r2SCAN+rVV10 with HSE06 band edges gives the orthorhombic Sr<sub>2</sub>In<sub>2</sub>O<sub>5</sub>(100)/monoclinic Ga<sub>2</sub>O<sub>3</sub>(100) heterointerface a valence band offset ΔE<sub>v</sub> (positive if lower in Ga<sub>2</sub>O<sub>3</sub>) of 2.65 eV and a conduction band offset ΔE<sub>c</sub> (positive if lower in Ga<sub>2</sub>O<sub>3</sub>) of 0.778 eV.

r2SCAN+rVV10 gives a hexagonal VB<sub>2</sub>(10-11)/cubic SrTl(110) stack a work of separation of 1.84 J/m², a shortest film–substrate distance of 2.64 angstrom and a work function difference (VB<sub>2</sub> minus SrTl) of 1.58 eV.